{"compound": "Y2In2GaN5", "space_group": "R-3m", "system": "(10-10) biaxial strain, ε∥ = -2.25%, ε⊥ = 0", "method": "HSE06", "theoretical min. direct gap [eV]": 2.795, "strain energy per atom [meV per atom]": 18.62, "average in-plane stress (tensile positive) [GPa]": -11.11}
{"compound": "Ba6PtAg", "space_group": "Amm2", "method": "r2SCAN+D3(BJ)", "formation energy [eV atom⁻¹]": -0.28}
{"compound": "ZrGeSb", "space_group": "P4/nmm", "system": "+2% uniaxial strain along [001], other dimensions held", "method": "r2SCAN+SOC", "density of states within about 0.2 eV of the Fermi energy [states/eV per atom]": 0.337, "strain energy per atom [meV per atom]": 5.416, "uniaxial stress (tension positive) [GPa]": 3.996}
{"compound": "BaGaN", "space_group": "P4/nmm", "method": "r2SCAN", "density of states within about 0.2 eV of the Fermi energy [states/eV per atom]": 0.244, "direction-averaged Drude plasma frequency [eV]": 2.390, "ħω_p,ab [eV]": 2.754, "c-axis unscreened plasma energy [eV]": 1.400, "orientationally averaged ρλ figure of merit [10⁻¹⁶ Ω m²]": 42.50, "bulk resistivity × MFP, basal plane [10⁻¹⁶ Ω m²]": 35.49}
{"compound": "TaTiVN3", "space_group": "P3", "method": "PBEsol", "remark": "without LO-TO splitting", "maximum zone-center phonon frequency (no LO-TO splitting) [cm^-1]": 715}
{"compound": "ordered CoPSe0.25S0.75", "space_group": "R3", "method": "PBEsol+U", "CBM effective mass [m0]": 2.59}
{"compound": "SnSSe", "space_group": "P6_3mc", "method": "HSE06+D3(BJ)", "remark": "without LO-TO splitting", "maximum zone-center phonon frequency (no LO-TO splitting) [cm^-1]": 343}
{"compound": "Ba2LaTaO6", "space_group": "R-3", "method": "HSE06", "remark": "doubtful: the cell's symmetry or starting geometry may have kept it from a lower structure", "wavenumber of the lowest-lying optical phonon at the Brillouin zone centre (negative if imaginary) [cm^-1]": 31.08}
{"compound": "LaGaSe2", "space_group": "P21/m", "method": "LDA", "mh* (harmonic average over directions) [m0]": 0.278}
{"compound": "AgGa4AlS8", "space_group": "P-42m", "method": "SevenNet-l3i5+D3(BJ) (machine-learned potential)", "average volume per atom [Å³ per atom]": 21.0}
{"compound": "Hg5Se2Te3", "space_group": "R3m", "method": "MACE-MPA-0+D3(BJ) (machine-learned potential)", "formation energy [eV atom⁻¹]": -0.12}
{"compound": "AgInAt4", "space_group": "I-4", "system": "(001) biaxial strain, ε∥ = +1.6%, ε⊥ = 0", "method": "PBEsol", "strain energy per atom [meV per atom]": 1.022, "average in-plane stress (tensile positive) [GPa]": 0.230}
{"compound": "ordered Mg0.25Cd0.5Hg0.25S0.5Se0.5", "space_group": "Pm", "method": "r2SCAN+D4", "average volume per atom [Å³ per atom]": 26.2}
{"compound": "VW", "space_group": "Fd-3m", "system": "biaxially strained by +1.5% in the (111) plane", "method": "r2SCAN", "wavenumber of the lowest-lying optical phonon at the Brillouin zone centre (negative if imaginary) [cm^-1]": 186.8}
{"compound": "ordered GaP0.4As0.2Sb0.4", "space_group": "R3m", "method": "PBEsol", "wavenumber of the lowest-lying optical phonon at the Brillouin zone centre (negative if imaginary) [cm^-1]": 36.24}
{"compound": "LaSi2NbO8", "space_group": "I-4m2", "method": "TM", "mh* (harmonic average over directions) [m0]": 1.325}
{"compound": "trigonal BaSi2", "space_group": "P-3m1", "system": "P = 6 GPa", "method": "PBEsol", "density of states within about 0.2 eV of the Fermi energy [states/eV per atom]": 0.386, "⟨vF⟩ [10⁵ m/s]": 5.826, "direction-averaged Drude plasma frequency [eV]": 4.487, "ħω_p,ab [eV]": 4.867, "c-axis unscreened plasma energy [eV]": 3.610, "orientationally averaged ρλ figure of merit [10⁻¹⁶ Ω m²]": 17.59}
{"compound": "Ga3Al2P3N2", "space_group": "R3m", "method": "PET-OMAD-S (machine-learned potential)", "average volume per atom [Å³ per atom]": 16.3}
{"compound": "CuC4N3", "space_group": "Ima2", "method": "GAM", "ε∞ (isotropic average)": 3.640, "long-wavelength index of refraction (isotropic average)": 1.908}
{"compound": "beta-Cu2HgI4", "method": "PET-MAD-S 1.6 (machine-learned potential)", "remark": "without LO-TO splitting", "maximum zone-center phonon frequency (no LO-TO splitting) [cm^-1]": 147}
{"compound": "Al4CO4", "space_group": "I-4", "method": "HSE06", "theoretical Eg [eV]": 4.51}
{"compound": "K2NaAuF6", "space_group": "Fm-3m", "method": "HSE06", "remark": "doubtful: a missing or small moment may come from starting with too little spin, or none", "wavenumber of the lowest-lying optical phonon at the Brillouin zone centre (negative if imaginary) [cm^-1]": -2293}
{"compound": "YSc2InN4", "space_group": "P4/mmm", "method": "SOGGA", "formation energy [eV atom⁻¹]": -1.37}
{"compound": "LaCoZn", "space_group": "P-6m2", "method": "PET-OMat-S (machine-learned potential)", "formation energy [eV atom⁻¹]": -0.15}
{"compound": "BiSb3O8", "space_group": "C2", "system": "+2% biaxial strain in the (001) plane", "method": "HSE06", "theoretical min. direct gap [eV]": 3.681}
{"compound": "DyIrSi3", "space_group": "I4mm", "system": "+2% uniaxial deformation along [100], cell otherwise fixed", "method": "PBEsol", "mean nearest-neighbour distance [Å]": 2.488, "distance from iridium to the closest atom in its first coordination shell [Å]": 2.327, "maximum distance from Ir to its first-shell neighbors [Å]": 2.370}
{"compound": "CrW2", "space_group": "C2/m", "system": "in the unit cell of VW2", "method": "r2SCAN", "remark": "without LO-TO splitting", "maximum zone-center phonon frequency (no LO-TO splitting) [cm^-1]": 278}
{"compound": "Ba2Au3Si", "space_group": "Pmm2", "method": "PET-MAD-S 1.6 (machine-learned potential)", "isotropic shear modulus μ (Hill approximation) [GPa]": 23.99, "E_VRH [GPa]": 62.72, "Poisson's ratio (Hill)": 0.307, "speed of sound (longitudinal, polycrystalline) [km/s]": 3.115, "S-wave velocity of the polycrystalline material [km/s]": 1.644, "Debye temperature from elastic constants [K]": 180.5}
{"compound": "MgHg2S3", "space_group": "Cc", "system": "uniaxially strained by +2.4% along [010]", "method": "HSE06", "average volume per atom [Å³ per atom]": 25.0}
{"compound": "BeZnPb2As4", "space_group": "I-42m", "method": "PBEsol", "average volume per atom [Å³ per atom]": 24.7}
{"compound": "HfZr3O", "space_group": "Pm-3m", "method": "LDA", "average volume per atom [Å³ per atom]": 17.5}
{"compound": "Hg3Zn3S2Te4", "space_group": "P3m1", "method": "MACE-MPA-0 (machine-learned potential)", "average volume per atom [Å³ per atom]": 30.1}